Compound	System	Theory	Remark	Result
bare (10-10) surface of GaN	ordered monolayer of the carboxylic acid C12H22O2 (R-COOH → RCOO* + H*, R = undec-10-enyl, H* on a surface anion), 3.04 molecules per nm², 1 per cell	BEEF-vdW on rev-vdW-DF2 geometries	not checked against measurements	energy of reaction per attached molecule starting from the unfunctionalised substrate and the gas (negative if downhill) -3.85 eV
bare RuAl(110)	ordered monolayer of the sulfonic acid C4H10O3S (R-SO3H → RSO3* + ½ H2, R = butyl), 3.19 molecules per nm², 2 per cell	rev-vdW-DF2	not checked against measurements; r2SCAN+rVV10's magnetism here may be an artefact	energy of reaction per attached molecule starting from the unfunctionalised substrate and the gas (negative if downhill) -1.90 eV; area-normalized reaction energy with respect to the uncoated substrate and the vapor (negative values favorable) -6.1 eV/nm²; work function of the bare surface 4.95 eV